DFT results

With PBEsol, we obtain for Mo2Co [I4/mcm] an elastic constant C33 of 472.2 GPa, an elastic constant C44 of 135.6 GPa, a Poisson's ratio (Hill average) of 0.315, a longitudinal speed of sound in a polycrystal of 6.609 km/s, a transverse speed of sound in a polycrystal of 3.432 km/s and an elastic Debye temperature of 478.9 K.
Calculations on rhombohedral Sc2ZnGeO6 [R-3, rhombohedral] with PBEsol yield an elastic constant C33 of 218.6 GPa, an elastic constant C44 of 56.87 GPa, a Poisson's ratio (Hill average) of 0.314, a longitudinal speed of sound in a polycrystal of 6.932 km/s, a transverse speed of sound in a polycrystal of 3.608 km/s and an elastic Debye temperature of 544.1 K.
With HSE06, we obtain for rhombohedral Nb2Mo3 [R-3m, rhombohedral] an elastic constant C33 of 295.5 GPa, an elastic constant C44 of 119.3 GPa, a Poisson's ratio (Hill average) of 0.327, a longitudinal speed of sound in a polycrystal of 6.187 km/s, a transverse speed of sound in a polycrystal of 3.138 km/s and an elastic Debye temperature of 413.0 K. Experimentally, Nb0.4Mo0.6 (alloy, bcc, Im-3m) has a Debye temperature of 429 K (calorimetric).
With rVV10, we obtain for trigonal TiW3S5Te3 [P3m1, trigonal] an elastic constant C33 of 58.72 GPa, an elastic constant C44 of 12.28 GPa and a Poisson's ratio (Hill average) of 0.267.
With HSE06, we obtain for trigonal ScZr2N3 [P-3m1, trigonal] an elastic constant C33 of 473.1 GPa, an elastic constant C44 of 185.4 GPa, a Poisson's ratio (Hill average) of 0.218, a longitudinal speed of sound in a polycrystal of 8.738 km/s, a transverse speed of sound in a polycrystal of 5.246 km/s and an elastic Debye temperature of 761.7 K.
Calculations on trigonal Rb4Se3S [P3m1, trigonal] with PBE0 yield an elastic constant C33 of 14.61 GPa, an elastic constant C44 of 8.29 GPa, a Poisson's ratio (Hill average) of 0.255, a longitudinal speed of sound in a polycrystal of 2.666 km/s, a transverse speed of sound in a polycrystal of 1.528 km/s and an elastic Debye temperature of 150.1 K.
With HSE06, we obtain for TaRhFe [P63/mmc] an elastic constant C33 of 554.8 GPa, an elastic constant C44 of 86.08 GPa, a Poisson's ratio (Hill average) of 0.294, a longitudinal speed of sound in a polycrystal of 5.713 km/s, a transverse speed of sound in a polycrystal of 3.084 km/s and an elastic Debye temperature of 429.6 K.
Calculations on tetragonal ZrNiCuSi2 [I-4m2, tetragonal] with PBEsol yield an elastic constant C33 of 291.0 GPa, an elastic constant C44 of 105.3 GPa, a Drude plasma energy (mean over directions) of 4.114 eV, a Drude plasma energy (in the basal plane) of 4.175 eV, a Drude plasma energy (along c) of 3.991 eV and a resistivity times mean free path, ρλ (mean over directions) of 17.09 10⁻¹⁶ Ω m².
Calculations on tetragonal Mg2PtAg [P4/mmm, tetragonal] with PBEsol yield an elastic constant C33 of 110.6 GPa, an elastic constant C44 of 65.82 GPa, a Drude plasma energy (mean over directions) of 6.985 eV, a Drude plasma energy (in the basal plane) of 7.445 eV, a Drude plasma energy (along c) of 5.959 eV and a resistivity times mean free path, ρλ (mean over directions) of 9.707 10⁻¹⁶ Ω m².
Calculations on rhombohedral Ta2W4Mo [R-3m, rhombohedral] with PBEsol yield an elastic constant C33 of 416.7 GPa, an elastic constant C44 of 137.4 GPa, a Poisson's ratio (Hill average) of 0.306, a longitudinal speed of sound in a polycrystal of 5.074 km/s, a transverse speed of sound in a polycrystal of 2.680 km/s and an elastic Debye temperature of 353.3 K.
Calculations on trigonal BaTeWO6 [P3, trigonal] with PBEsol yield an elastic constant C33 of 43.71 GPa, an elastic constant C44 of 27.87 GPa, a Poisson's ratio (Hill average) of 0.330, a longitudinal speed of sound in a polycrystal of 3.477 km/s, a transverse speed of sound in a polycrystal of 1.753 km/s and an elastic Debye temperature of 231.8 K.
With PBEsol, we obtain for trigonal Hf2Ti4CN5 [P3m1, trigonal] an elastic constant C33 of 499.1 GPa, an elastic constant C44 of 212.5 GPa, a Poisson's ratio (Hill average) of 0.223, a longitudinal speed of sound in a polycrystal of 7.901 km/s, a transverse speed of sound in a polycrystal of 4.718 km/s and an elastic Debye temperature of 718.1 K.
Calculations on LaNbSi3 [P63/mmc] with PBEsol yield an elastic constant C33 of 219.3 GPa, an elastic constant C44 of 81.15 GPa, a Poisson's ratio (Hill average) of 0.226, a longitudinal speed of sound in a polycrystal of 6.528 km/s, a transverse speed of sound in a polycrystal of 3.885 km/s and an elastic Debye temperature of 480.0 K.
Calculations on trigonal BaMgAu2Zn2 [P-3m1, trigonal] with PBEsol yield an elastic constant C33 of 81.67 GPa, an elastic constant C44 of 15.96 GPa, a Drude plasma energy (mean over directions) of 5.148 eV, a Drude plasma energy (in the basal plane) of 6.003 eV, a resistivity times mean free path, ρλ (mean over directions) of 13.97 10⁻¹⁶ Ω m² and a resistivity times mean free path, ρλ (in the basal plane) of 10.76 10⁻¹⁶ Ω m².
With HSE06, we obtain for TaRu3Al2 [P4/mmm] an elastic constant C33 of 440.5 GPa, an elastic constant C44 of 112.7 GPa, a Poisson's ratio (Hill average) of 0.265, a longitudinal speed of sound in a polycrystal of 6.308 km/s, a transverse speed of sound in a polycrystal of 3.569 km/s and an elastic Debye temperature of 489.7 K.
Calculations on tetragonal Hf4PbSiAs6 [I-42m, tetragonal] with PBEsol yield an elastic constant C33 of 227.9 GPa, an elastic constant C44 of 28.99 GPa, a Poisson's ratio (Hill average) of 0.311, a longitudinal speed of sound in a polycrystal of 4.263 km/s, a transverse speed of sound in a polycrystal of 2.231 km/s and an elastic Debye temperature of 278.4 K.